Compound; Space group; Functional; Remark; Energy relative to the composition-weighted average of AuAsS and AuAsSe in their Pca21 forms [meV/atom]
ordered AuAsSe₀.₇₅S₀.₂₅; P1, #1; rev-vdW-DF2; doubtful: the cell and its end members may not have kept one structure; -0.116
ordered AuAsSe₀.₅S₀.₅; Pc, #7; HSE06+D3; doubtful: the cell and its end members may not have kept one structure; 0.716